r2SCAN+rVV10 run on TlAmS2 (space group R-3m) finished: Drude plasma frequency = 1.58 eV, RMS Fermi velocity = 2.40 ×10⁵ m/s, figure of merit ρ0λ = 48.6 ×10⁻¹⁶ Ω m², lowest Drude plasma frequency = 0.08 eV, ωp,max = 1.93 eV, product of resistivity and electron mean free path along the most favourable axis = 32.4 ×10⁻¹⁶ Ω m²
r2SCAN meta-GGA run on orthorhombic MgAlCrS4 (space group Imma, #74) finished: electron DOS effective mass = 1.3 m_0, conduction-band effective DOS at 300 K = 3.9e+19 cm⁻³, gap to the next-higher conduction band in the same spin channel = 0.00 eV, hole effective mass = 1.4 m_0, m*_DOS,h = 4.7 m_0, 300 K effective density of valence-band states NV = 2.6e+20 cm⁻³
r2SCAN+rVV10 run on triclinic Bi2CuS3 (space group P-1, #2) finished: electron effective mass m* = 0.65 m_0
r2SCAN meta-GGA run on HfVGa (space group I4/mmm) finished: average volume per atom = 17 Å^3/atom